Calculated properties

N on O's site with added H near the interface of amorphous Al2O3 on bixbyite In2O3(001), 2.5 Å into the bixbyite In2O3 from interface 1 | HSE (remark: one site in one model; a metastable level; the passivant doesn't stay bonded at the defect; includes a wider rearrangement of the stack; an unsure charge correction; its depth differs with its charge; this method missed its lab check) | +5/+4 transition level above the VBM of bixbyite In2O3 2.21 eV